Simulation summary

amorphous HfO2 on amorphous InGaZn4O7, O atom (bonded to 1 H at 1.02 Å, 1 Ga at 1.84 Å and 1 Hf at 2.15 Å; bonded to the added H; at the interface) at an O vacancy with added 2 H (charge +4; 1.8 Å into the amorphous HfO2 from the interface) in a stack
functional: PBEsol ΔSCF on HSE06 geometries
remark: atoms' shifts narrowly missed their lab check; one small model of the interface; includes a wider rearrangement of the stack; the passivant doesn't stay bonded at the defect
core-level O 1s binding-energy shift (relative to the mean line inside the atom's own layer without the defect): 2.19 eV
initial-state part of the O 1s shift (relative to the mean line inside the atom's own layer without the defect): 1.66 eV
final-state (screening) part of the O 1s shift (relative to the mean line inside the atom's own layer without the defect): 0.53 eV

a-InGaO (In:Ga = 1:5), O atom (of a hydroxyl; neighbours Ga at 1.86 Å (which has 4 O), In at 2.32 Å (4 O); H at 0.989 Å; 0.99 Å from the defect) at interstitial H (charge -1; as a hydroxyl; nearest metals Ga at 2.4 Å, In at 2.6 Å, Ga at 2.7 Å, Ga at 2.9 Å and Ga at 2.9 Å)
functional: LAK ΔSCF on r²SCAN geometries
remark: a learned potential made the glass; metals trap two of the electrons, and in HSE06 such forms are almost never as stable as charge +1; without the cell's charged background, about 0.2 eV higher per unit of positive charge
O 1s core-level binding energy shift relative to the O average in the defect-free film: 1.01 eV

a-InGaO (In:Ga = 2:1), O atom (neighbours Ga at 1.85 Å (which has 5 O), Ga at 1.96 Å (5 O), In at 2.08 Å (5 O)), quenched sample no. 5, free of defects
functional: LAK ΔSCF on r²SCAN geometries
remark: not checked against measurements; a learned potential made the glass
O 1s core-level binding energy shift relative to the O average in the defect-free film: 0.15 eV

amorphous In-Ga-Zn oxide (In:Ga:Zn = 5:1:6), O atom (neighbours Zn at 1.94 Å (which has 3 O), Zn at 1.97 Å (4 O), Zn at 1.99 Å (3 O), Zn at 2.03 Å (4 O); 2.61 Å from the defect) at an O vacancy (charge 0; the missing O was bonded to 2 In and 2 Zn; nearest metals In at 1.7 Å, Zn at 1.7 Å, In at 2.4 Å, Zn at 2.7 Å and Zn at 3.1 Å)
functional: LAK ΔSCF on r²SCAN geometries
remark: not checked against measurements; a learned potential made the glass
O 1s core-level binding energy shift relative to the O average in the defect-free film: 0.34 eV

amorphous In-Ga-Zn-O (In:Ga:Zn = 3:2:1), O atom (of a hydroxyl; neighbours Zn at 2.00 Å (which has 4 O), In at 2.26 Å (5 O), In at 2.34 Å (6 O); H at 0.980 Å; 0.98 Å from the defect) at interstitial H (charge -1; as a hydroxyl; nearest metals In at 2.4 Å, Zn at 2.4 Å, In at 2.5 Å, Ga at 2.6 Å and In at 3.1 Å)
functional: LAK ΔSCF on r²SCAN geometries
remark: a learned potential made the glass; metals trap two of the electrons, and in HSE06 such forms are almost never as stable as charge +1; without the cell's charged background, about 0.2 eV higher per unit of positive charge
O 1s core-level binding energy shift relative to the O average in the defect-free film: 1.23 eV

m-hafnium(IV) oxide, defect pair of a substitutional titanium impurity at the hafnium site and an interstitial lithium atom, charge +1, atom: O with 1 Ti at 1.95 Å, 1 Li at 2.10 Å and 2 Hf at 2.15 to 2.21 Å, 2.0 Å from the defect
functional: PBEsol ΔSCF on r²SCAN geometries
remark: such values missed their lab check
ΔE_B(O 1s) relative to the same site in the perfect lattice: 0.27 eV
O 1s core-level binding energy shift relative to the average over O sites in the perfect crystal: 0.03 eV

a-HfO2 on a-In2O3, O atom (bonded to 3 In at 2.04 to 2.30 Å; 3.7 Å from the defect's centre; 4.1 Å into the amorphous In2O3 from the interface) at an O vacancy with 2 N in place of 2 O beside it (charge +3; spin moment 1 μB; 1.0 Å into the amorphous In2O3 from the interface) in a stack
functional: HSE06 ΔSCF
remark: atoms' shifts narrowly missed their lab check; one small model of the interface; the mean of any spin-split line; includes a wider rearrangement of the stack; an unsure alignment; atoms move off their sites; the defect has rebonded away from its first site
O 1s core-level shift relative to the same atom in the defect-free structure: 0.33 eV

SiO2 layer on the (111) surface of silicon, O atom (bonded to 2 Si at 1.61 to 1.62 Å with an angle of 124°; 3.4 Å from the defect's centre; 5.8 Å into the amorphous SiO2 from the interface) at an O vacancy (charge 0; 2.5 Å into the amorphous SiO2 from the interface) in a stack
functional: PBEsol ΔSCF on HSE06 geometries
remark: atoms' shifts narrowly missed their lab check; one small model of the interface
O 1s core-electron binding energy shift (ΔCEBE), zeroed at the interior average of the amorphous SiO2 film without the defect: -0.22 eV
initial-state contribution to the O 1s core-level shift relative to the mean line position inside defect-free amorphous SiO2: -0.14 eV
core-hole screening part of the oxygen 1s XPS peak shift from the mean position inside the defect-free amorphous SiO2 layer: -0.08 eV

amorphous In-Ga-Zn-O (In:Ga:Zn = 2:3:1), O atom (neighbours Ga at 1.86 Å (which has 4 O), Zn at 1.88 Å (4 O), In at 2.10 Å (6 O)), quenched sample no. 8, free of defects
functional: HSE06 ΔSCF on r²SCAN geometries
remark: not checked against measurements; a learned potential made the glass
O 1s core-level binding energy shift relative to the O average in the defect-free film: -0.30 eV

HfSiO4 layer on the (001) surface of silicon, O atom (bonded to 1 Si at 1.62 Å and 1 Hf at 1.94 Å with an angle of 178°; 2.1 Å from the defect's centre; 0.5 Å into the amorphous HfSiO4 from the interface) at an O vacancy (charge 0; 0.4 Å into the amorphous HfSiO4 from the interface) in a stack
functional: PBEsol ΔSCF on HSE06 geometries
remark: atoms' shifts narrowly missed their lab check; one small model of the interface
O 1s core-level shift relative to the same atom in the defect-free structure: -0.44 eV
O 1s initial-state shift referenced to the same atom without the defect: -0.33 eV
final-state (screening) contribution to the O 1s binding energy shift relative to the same atom in the defect-free structure: -0.11 eV

a-Al2O3 on a-InGaZnO4, O atom (bonded to 3 Al at 1.72 to 1.93 Å; 2.9 Å from the defect's centre; 2.9 Å into the amorphous Al2O3 from the interface) at an O vacancy with 2 N in place of 2 O beside it (charge +3; spin moment 1 μB; 0.5 Å into the amorphous Al2O3 from the interface) in a stack
functional: r²SCAN ΔSCF on HSE06 geometries
remark: atoms' shifts narrowly missed their lab check; one small model of the interface; the mean of any spin-split line; includes a wider rearrangement of the stack; an unsure alignment; atoms move off their sites
O 1s core-electron binding energy shift (ΔCEBE), zeroed at the interior average of the amorphous Al2O3 film without the defect: 0.91 eV

amorphous In-Ga-Zn-O (In:Ga:Zn = 3:1:1), O atom (neighbours In at 2.14 Å (which has 6 O), In at 2.20 Å (6 O), In at 2.20 Å (5 O), In at 2.24 Å (6 O)), quenched sample no. 6, free of defects
functional: HSE06 ΔSCF on r²SCAN geometries
remark: not checked against measurements; a learned potential made the glass
O 1s core-level binding energy shift relative to the O average in the defect-free film: 0.28 eV

hydroxylated hexagonal La2O3(0001), with 10.0 OH per nm², surface O atom (bonded to 3 La, and to Si of the adsorbate; 0.1 Å below the adsorbate-free surface's top heavy atom) beside reacted SiMe3Cl (split into C3H9Si (on O) and Cl (on La)), coverage 0.83 per nm²
functional: r²SCAN ΔSCF on r²SCAN+rVV10 geometries
remark: its lab check passed, but had no case like this; one of several forms of this termination; the surface is metastable, as it has a lower form; the substrate's O line converged slowly; other products may be lower; a little less sure, as it converged slowly
O 1s relative binding energy (substrate line set to zero): 1.69 eV
O 1s core-level shift from the substrate line (final-state part only): 0.89 eV

amorphous HfO2/monolayer WSe2 stack, O atom (bonded to 3 Hf at 1.98 to 2.18 Å; 5.1 Å from the defect's centre; 3.3 Å into the amorphous HfO2 from the interface) at a Se vacancy with added 2 F (charge -1; spin moment 1 μB; 1.3 Å into the monolayer WSe2 from the interface) in a stack
functional: HSE06 ΔSCF on HSE06+D3(BJ) geometries
remark: atoms' shifts narrowly missed their lab check; one small model of the interface; the mean of any spin-split line
O 1s core-electron binding energy shift (ΔCEBE), zeroed at the interior average of the amorphous HfO2 film without the defect: -0.13 eV

amorphous In-Ga oxide (In:Ga = 1:2), O atom (of a hydroxyl; neighbours Ga at 1.93 Å (which has 4 O), In at 2.28 Å (7 O); H at 1.003 Å; 1.0 Å from the defect) at interstitial H (charge -1; as a hydroxyl; nearest metals Ga at 2.4 Å, In at 2.6 Å, Ga at 2.7 Å, Ga at 2.8 Å and Ga at 3.1 Å)
functional: LAK ΔSCF on r²SCAN geometries
remark: a learned potential made the glass; metals trap two of the electrons, and in HSE06 such forms are almost never as stable as charge +1; includes a lasting rearrangement of the glass; without the cell's charged background, about 0.2 eV higher per unit of positive charge
O 1s core-level binding energy shift relative to the O average in the defect-free film: 0.94 eV

amorphous InGaZnO4 generated with a cooling rate of 3 K/ps, O atom (neighbours Zn at 1.92 Å (which has 4 O), In at 2.07 Å (4 O), In at 2.12 Å (6 O), Zn at 2.16 Å (3 O); 2.67 Å from the defect) at an O vacancy with one H 2.2 Å away (charge -1; as H on metal; the missing O was bonded to 1 In, 1 Ga and 2 Zn; the metals nearest to the vacant site are Ga at 1.7 Å, Zn at 1.8 Å, Zn at 2.3 Å, In at 2.4 Å and Zn at 2.9 Å)
functional: HSE06 ΔSCF on r²SCAN geometries
remark: not checked against measurements; a learned potential made the glass; metals trap two of the electrons, and in HSE06 such forms are almost never as stable as charge +1; without the cell's charged background, about 0.2 eV higher per unit of positive charge
O 1s core-level binding energy shift relative to the O average in the defect-free film: -0.07 eV

amorphous In-Ga-Zn-O (In:Ga:Zn = 2:1:2), O atom (neighbours Ga at 1.84 Å (which has 4 O), Zn at 1.99 Å (3 O), In at 2.14 Å (5 O); 2.62 Å from the defect) at an O vacancy with one H 2.3 Å away (charge -1; as H on metal; the missing O was bonded to 2 In and 1 Zn; the metals nearest to the vacant site are In at 1.6 Å, In at 1.8 Å, Zn at 2.3 Å, Zn at 2.8 Å and Zn at 3.3 Å)
functional: LAK ΔSCF on r²SCAN geometries
remark: not checked against measurements; a learned potential made the glass; metals trap two of the electrons, and in HSE06 such forms are almost never as stable as charge +1; without the cell's charged background, about 0.2 eV higher per unit of positive charge
O 1s core-level binding energy shift relative to the O average in the defect-free film: -0.14 eV

amorphous In-Ga-Zn-O (In:Ga:Zn = 1:4:1), O atom (neighbours Ga at 1.84 Å (which has 4 O), Zn at 1.98 Å (4 O), Zn at 2.09 Å (4 O), Zn at 2.16 Å (4 O)), quenched sample no. 8, free of defects
functional: LAK ΔSCF on r²SCAN geometries
remark: not checked against measurements; a learned potential made the glass
O 1s core-level binding energy shift relative to the O average in the defect-free film: 0.02 eV

clean (100) surface of TiN, O atom (bonded to S, and to Ti of the surface; one of 2 alike) of intact adsorbed SO2, at a coverage of 0.86/nm²
functional: PBEsol ΔSCF on r²SCAN+rVV10 geometries
remark: not checked against measurements
ΔBE(O 1s) vs. O bonded to S in SO2(g) (adsorbate-free surface work function Φ added): -6.08 eV

amorphous Si2N2O surface with NH2, OH and NH densities of 1.7, 3.4 and 3.4 nm⁻², respectively, O atom (in O2; bonded to O, and to Si of the surface) of reacted O3 (split into O2 (on Si) and H2NO (with NH2 from the slab, with no bond to the surface)), at a coverage of 0.85/nm²
functional: r²SCAN ΔSCF on r²SCAN+rVV10 geometries
remark: not checked against measurements; one small patch, and a learned potential made the glass; the surface is metastable, as it has a lower form; other products may be lower
O 1s core-level shift with respect to O bound to another O in gaseous O3: -3.72 eV
O 1s XPS shift, initial-state part (ref. O bonded to O in O3 gas): -1.70 eV
final-state contribution ΔE_final to the O 1s BE shift from O bonded to a neighboring O in gaseous O3: -2.02 eV

hydroxylated bixbyite Y2O3(111), with 3.1 bridging OH per nm², O atom (in C5H7O2; bonded to C, and to 2 Y of the surface) of reacted acetylacetone (enol) (split into C5H7O2 (on Y) and H (on O)), coverage 0.52 per nm²
functional: r²SCAN ΔSCF on r²SCAN+rVV10 geometries
remark: not checked against measurements; other products may be lower
shift in oxygen 1s binding energy from that of oxygen bonded to carbon in acetylacetone vapor: -1.46 eV
initial-state part of the O 1s shift (relative to O bonded to C in gaseous Hacac): -0.13 eV
O 1s final-state (relaxation) shift relative to O bonded to C in gas-phase acacH: -1.33 eV

W(110)/a-Al2O3/W(110) stack with 6.2 extra O atoms per nm², O atom (bonded to 1 Si at 1.66 Å and 3 Al at 1.96 to 2.05 Å; bonded to the added Si; 3.2 Å into the amorphous Al2O3 from the electrode's outer plane) at Si on Al's site (3.1 Å into the amorphous Al2O3 from the electrode's outer plane) in a stack
functional: PBEsol ΔSCF on r²SCAN geometries
remark: atoms' shifts narrowly missed their lab check; one small model of the interface; the stack has a lower, rebuilt form; includes a wider rearrangement of the stack
O 1s core-level shift relative to the same atom in the defect-free structure: 0.68 eV
O 1s initial-state shift referenced to the same atom without the defect: 0.72 eV
final-state (screening) contribution to the O 1s binding energy shift relative to the same atom in the defect-free structure: -0.04 eV

zircon-type ZrSiO4, substitutional phosphorus impurity at the silicon site, charge -1, atom: O with 1 P at 1.56 Å and 2 Zr at 2.22 to 2.26 Å, 1.6 Å from the defect
functional: PBEsol ΔSCF on r²SCAN geometries
remark: such values missed their lab check
binding-energy shift of the O 1s photoemission peak from its position in the defect-free material: 0.24 eV

a-InZnO (In:Zn = 1:1), O atom (of those within 4 Å) whose 1s level changes most at an O vacancy (charge +2)
functional: LAK ΔSCF on r²SCAN geometries
remark: not checked against measurements; a learned potential made the glass; without the cell's charged background, about 0.2 eV higher per unit of positive charge; some sites aren't minima in HSE06; some sites include a lasting rearrangement of the glass
average O 1s chemical shift from the mean oxygen binding energy in the defect-free film (32 sites): 0.37 eV
E_b(O 1s, lowest of 32 sites) − E_b(O 1s, defect-free film mean): -0.65 eV
O 1s core-level shift (CLS) from the mean O 1s BE of the defect-free film, maximum across 32 sites: 1.25 eV
mean O 1s binding-energy shift of the 9 sites coordinated by 2 In and 2 Zn, referenced to the mean for O in the defect-free film: 0.32 eV
ΔE_B(O 1s) relative to the O average in the defect-free film (mean of the 4 sites coordinated to 3 In): 0.21 eV
mean O 1s binding-energy shift of the 8 sites coordinated by 3 In and 1 Zn, referenced to the mean for O in the defect-free film: 0.50 eV